Simulation summary

NH2(ads) on CoSi2(110), mixed Co–Si termination, cell cross-section 1.21 nm^2 by rev-vdW-DF2 => electron work function at a surface coverage of 6.6 nm⁻² 2.57 eV, mean Bader partial charge summed over each adsorbate, at 6.6 adsorbates per square nanometer -0.68 e, electron work function at a surface coverage of 8.2 nm⁻² 2.17 eV, mean Bader partial charge summed over each adsorbate, at 8.2 adsorbates per square nanometer -0.70 e, electron work function at a surface coverage of 9.9 nm⁻² 2.17 eV, mean Bader partial charge summed over each adsorbate, at 9.9 adsorbates per square nanometer -0.71 e